C₂H₄Li₂N₂O₆S (space group P2₁/c) / r²SCAN+rVV10 / G 17.1 GPa / Young's modulus E 44.8 GPa / ν 0.31 / crystal density 2.07 g/cm³ / bulk modulus B 38.8 GPa / universal anisotropy index A^U 0.54
CaPt2Zn5 (space group Immm) / DFT (r2SCAN) / G 24.0 GPa / Young's modulus E 65.0 GPa / ν 0.36 / crystal density 8.91 g/cm³ / bulk modulus B 72.9 GPa / universal anisotropy index A^U 0.42
MgInSn2 (space group P4/mmm) / DFT (r2SCAN) / G 8.7 GPa / Young's modulus E 24.6 GPa / ν 0.41 / crystal density 6.16 g/cm³ / bulk modulus B 45.6 GPa / universal anisotropy index A^U 1.1
TiPt₂Al₄ (space group R3̄m) / DFT (r2SCAN) / G 62.7 GPa / Young's modulus E 166 GPa / ν 0.32 / crystal density 8.21 g/cm³ / bulk modulus B 155 GPa / universal anisotropy index A^U 0.23
FeCl2 (space group C2/m) / r²SCAN+U+rVV10 / G 10.0 GPa / Young's modulus E 26.7 GPa / ν 0.33 / crystal density 3.26 g/cm³ / bulk modulus B 22.2 GPa / universal anisotropy index A^U 4.6 [measured: FeCl2 (CdCl2 type, R-3m): density 3.16 g/cm³ (artificial material); FeCl2 (R-3m): bulk modulus 35.3 GPa]
SbAsTe₃ (space group Pnma) / r²SCAN+rVV10 / G 9.6 GPa / Young's modulus E 25.6 GPa / ν 0.34 / crystal density 5.98 g/cm³ / bulk modulus B 23.7 GPa / universal anisotropy index A^U 3.8
La₂Ir₄GeSb₃ (space group P4̄m2) / DFT (r2SCAN) / G 45.8 GPa / Young's modulus E 125 GPa / ν 0.36 / crystal density 11.7 g/cm³ / bulk modulus B 146 GPa / universal anisotropy index A^U 0.26
Ba6Sn2N (space group P21/c) / DFT (r2SCAN) / G 14.8 GPa / Young's modulus E 35.3 GPa / ν 0.19 / crystal density 5.02 g/cm³ / bulk modulus B 18.9 GPa / universal anisotropy index A^U 0.11